Formula; Space group; Method; Reflectance at 450 nm [%]; Reflectance at 550 nm [%]; Reflectance at 633 nm [%]; Reflectance at 650 nm [%]
TiVWMn; F-43m; r²SCAN; 58; 61; 58; 57